Simulation summary

r2SCAN + T-matrix and Boltzmann transport predicts that interstitial Fe (Fe_i) in cubic boron nitride (charge +1, 1 unpaired electron, no free-carrier scattering, 1e20 defects/cm³) (remark: this method missed its lab check on dopants that give free carriers; the defect's scattering is probably a little low; leaves out scattering by the defect's spin or reorientation; rough, as an atom is too loosely held to be harmonic) has a phonon heat conductivity at a temperature of 200 K of 130 W m-1 K-1, a phonon heat conductivity at a temperature of 400 K of 160 W m-1 K-1 and a phonon heat conductivity at a temperature of 600 K of 162 W m-1 K-1.
r2SCAN + T-matrix and Boltzmann transport predicts that a Cl-on-O substitution (Cl_O) in corundum-type gallium sesquioxide (charge +1, no free-carrier scattering, 1e20 defects/cm³, averaged over directions) (remark: this method missed its lab check on dopants that give free carriers; the defect's scattering is probably a little low) has a phonon heat conductivity at a temperature of 200 K of 24.1 W m-1 K-1, a phonon heat conductivity at a temperature of 400 K of 10.9 W m-1 K-1 and a phonon heat conductivity at a temperature of 600 K of 7.23 W m-1 K-1.